First-principles data

- monoclinic Pt2Pd8Sn(001) [#12], 17.8 Å thin film: optB88-vdW density of states N(E) averaged over approximately EF ± 0.2 eV 1.357 states/eV per atom